CGeSi4 (Cm, monoclinic) was studied in DFT (r2SCAN), where its mean bond length between the C site and its 4 nearest neighbours equals 2.005 angstrom. Ge4C (C2/m, monoclinic) was studied in DFT (r2SCAN), where its mean bond length between the C site and its 4 nearest neighbours equals 2.074 angstrom. CO2 (C2) was studied in DFT-PBEsol, where its mean bond length between the C site and its 4 nearest neighbours equals 1.393 angstrom.